{"compound": "Si2CGe", "space_group": "R3m, No. 160", "method": "PBEsol", "average DOS within approximately ±0.4 eV of the Fermi level [states/eV per atom]": 0.121}
{"compound": "anti-NiAs-type niobium nitride (10-10) surface", "system": "7.7 Å thin film", "method": "MACE-MPA-0 (machine-learned potential)", "surface energy γ [J m-2]": 1.74}
{"compound": "3R-MoSSe", "space_group": "R3m", "system": "sheet, 3 layers", "method": "HSE06", "remark": "doubtful", "ionization potential [eV]": 4.18}
{"compound": "WMo3", "space_group": "C2/m", "system": "(100) surface, 8.9 Å film", "method": "rev-vdW-DF2", "remark": "doubtful: it includes the strain energy of another functional's geometry", "surface energy γ [J m-2]": 3.32}
{"compound": "GaAlP2", "space_group": "P-4m2, No. 115", "method": "PBEsol", "Γ-point frequency of the computational cell's topmost phonon branch [cm⁻¹]": 433.8, "mixing enthalpy with respect to F-43m GaP and F-43m AlP [meV per atom]": 4.204}
{"compound": "Nowotny–Juza MgLiAs (1 1 0) surface", "system": "6.6 Å thin film", "method": "HSE06@PBE", "electron affinity [eV]": 3.11}
{"compound": "Al5P3As2", "space_group": "I-4m2, No. 119", "system": "Si_Al (next to 4 As), 1-in-25 replacement", "method": "r²SCAN", "energy of substitution [eV]": 2.09}
{"compound": "BiSnCuAu", "space_group": "P3m1, No. 156", "system": "neutral V_Au, supercell of 36 atoms", "method": "r²SCAN", "average DOS within approximately ±0.4 eV of the Fermi level [states/eV per atom]": 0.392}
{"compound": "hcp titanium (10-10) surface", "system": "7.6 Å thin film", "method": "PBEsol", "average DOS within approximately ±0.2 eV of the Fermi level [states/eV per atom]": 1.780}
{"compound": "Sn2GeSe6", "space_group": "P-31m", "system": "sheet, 1 layer", "method": "PBEsol+D3(BJ)", "ionization potential [eV]": 5.75}
{"compound": "WPSb (0 1 0) surface", "space_group": "Cmc2_1, No. 36", "system": "6.0 Å thin film", "method": "PET-OMat-S (machine-learned potential)", "surface energy γ [J m-2]": 0.87}
{"compound": "Ti4Si3Ge", "space_group": "Fmmm, No. 69", "system": "Al_Ge, 1-in-4 replacement", "method": "r²SCAN", "cell length a [Å]": 7.370, "unit cell dimension b [Å]": 7.648, "cell parameter along the c axis [Å]": 8.386, "mean dopant–neighbour distance over the 12 closest atoms [Å]": 2.742, "relative change in volume per atom [%]": -0.227}